Computed values

- SiO₂/Si(001) (model 3), Si atom (bonded to 3 O at 1.63 to 1.65 Å and 1 Si at 2.53 Å; 1.3 Å from the defect's centre; 4.6 Å into the amorphous SiO2 from the interface) at an O vacancy (charge 0; 5.6 Å into the amorphous SiO2 from the interface) in a stack: HSE06 (remark: one small model of the interface) ground-state IAO charge of Si 1.40 e
- normal spinel MgAl₂O₄, gadolinium replacing aluminum: r2SCAN Bader charge on Gd for defect charge state q = 0 2.12 e